{"compound": "monoclinic ZnAuP3", "space_group": "C2/m, monoclinic", "system": "ε_[100] = +1.5%, uniaxial", "method": "PBEsol", "electronic DOS in a window of about ±0.2 eV centered on the Fermi energy [states/eV per atom]": 0.237, "E_strain [meV atom⁻¹]": 0.935, "uniaxial stress (+ tensile, − compressive) [GPa]": 1.282}
{"compound": "orthorhombic RhRu2", "space_group": "Immm, orthorhombic", "method": "optB88-vdW", "electronic DOS in a window of about ±0.2 eV centered on the Fermi energy [states/eV per atom]": 1.118, "avg. Fermi velocity v_F [10⁵ m/s]": 4.810}
{"compound": "tetragonal ZnLu6GeC2", "space_group": "P4/mmm, tetragonal", "method": "revPBE", "electronic DOS in a window of about ±0.2 eV centered on the Fermi energy [states/eV per atom]": 0.385}
{"compound": "GeSb2S4", "space_group": "R-3m", "system": "-0.5% biaxial strain in the (0001) plane", "method": "optB86b-vdW", "electronic DOS in a window of about ±0.2 eV centered on the Fermi energy [states/eV per atom]": 0.371}
{"compound": "In2AlAs3", "space_group": "P-3m1", "method": "PBE", "electronic DOS in a window of about ±0.2 eV centered on the Fermi energy [states/eV per atom]": 0.546}
{"compound": "rhombohedral Al2Se2Te", "space_group": "R3m, rhombohedral", "method": "r²SCAN+D4", "electronic DOS in a window of about ±0.2 eV centered on the Fermi energy [states/eV per atom]": 0.193}
{"compound": "Li3Cu5", "space_group": "P3m1", "method": "PBEsol", "electronic DOS in a window of about ±0.2 eV centered on the Fermi energy [states/eV per atom]": 0.313}
{"compound": "trigonal ReMoSe2Te2", "space_group": "P3m1, trigonal", "method": "PBEsol", "electronic DOS in a window of about ±0.2 eV centered on the Fermi energy [states/eV per atom]": 0.621}
{"compound": "bcc Ni", "method": "PBEsol", "electronic DOS in a window of about ±0.2 eV centered on the Fermi energy [states/eV per atom]": 1.685, "avg. Fermi velocity v_F [10⁵ m/s]": 2.662, "spin polarization ratio near the Fermi energy [%]": -58.15, "largest on-site spin moment [μB]": 0.522, "total energy with respect to the face-centered cubic phase [meV atom⁻¹]": 102.1, "experiment": "Ni (fcc, Fm-3m): ordered moment = 0.6 μB (for Ni, 0 K, neutron diffraction)"}
{"compound": "orthorhombic AlPtRhFe", "space_group": "Pmmm, orthorhombic", "system": "ε_[010] = +2%, uniaxial", "method": "PBEsol", "electronic DOS in a window of about ±0.2 eV centered on the Fermi energy [states/eV per atom]": 0.817, "avg. Fermi velocity v_F [10⁵ m/s]": 2.818, "spin polarization ratio near the Fermi energy [%]": -74.33, "largest on-site spin moment [μB]": 2.998, "E_strain [meV atom⁻¹]": 2.758, "uniaxial stress (+ tensile, − compressive) [GPa]": 3.514}
{"compound": "rock-salt CrN", "space_group": "Fm-3m, cubic", "system": "ε_[111] = -3%, uniaxial", "method": "PBEsol", "remark": "not the ground state; doubtful: the average over energy may be far from the value at the Fermi level itself, and can even change the other way", "electronic DOS in a window of about ±0.2 eV centered on the Fermi energy [states/eV per atom]": 1.133}
{"compound": "cubic Ru2SrPbO6", "space_group": "Fm-3m, cubic", "method": "LAK", "electronic DOS in a window of about ±0.2 eV centered on the Fermi energy [states/eV per atom]": 0.271, "spin polarization ratio near the Fermi energy [%]": -66.96, "largest on-site spin moment [μB]": 1.423}
{"compound": "orthorhombic CrCS", "space_group": "Pmn21, orthorhombic", "system": "ε_[001] = -1.5%, uniaxial", "method": "LDA", "electronic DOS in a window of about ±0.2 eV centered on the Fermi energy [states/eV per atom]": 0.635}
{"compound": "rhombohedral Sn2CGe", "space_group": "R3m, rhombohedral", "system": "-0.5% (10-10) biaxial strain", "method": "PBE", "electronic DOS in a window of about ±0.2 eV centered on the Fermi energy [states/eV per atom]": 0.187, "avg. Fermi velocity v_F [10⁵ m/s]": 4.394, "E_strain [meV atom⁻¹]": 0.461, "mean in-plane stress σ_∥ (positive = tensile) [GPa]": -0.628}
{"compound": "PdNiGe2", "space_group": "Pmn21", "system": "-2.4% uniaxial strain along [010]", "method": "PBE", "electronic DOS in a window of about ±0.2 eV centered on the Fermi energy [states/eV per atom]": 0.310}
{"compound": "tetragonal Al4Ni3Co", "space_group": "P4/mmm, tetragonal", "system": "-0.75% (001) biaxial strain", "method": "PBEsol", "electronic DOS in a window of about ±0.2 eV centered on the Fermi energy [states/eV per atom]": 0.611, "E_strain [meV atom⁻¹]": 0.688, "mean in-plane stress σ_∥ (positive = tensile) [GPa]": -1.132}